DFT results

Q: What does HSE06 on r2SCAN+rVV10 geometries give for 1L-NbOCl2 in the NbOI2-type phase (-1% in-plane biaxial strain, relaxed starting from a polar phase) (remark: not checked against measurements)?
A: The 2D in-plane polarization P_in is 99 pC/m and the metal-ion effective charge averaged over its polar off-centering is 10.0 e.

Q: What does PBEsol give for an SnS-type monolayer of Si2SeTe (Si and Se above, Si and Te below) (relaxed from a polar start) (remark: not checked against measurements; the polarization's branch is taken from another method; another form is lower than the polar one)?
A: The 2D in-plane polarization P_in is 391 pC/m and the metal-ion effective charge averaged over its polar off-centering is 6.9 e.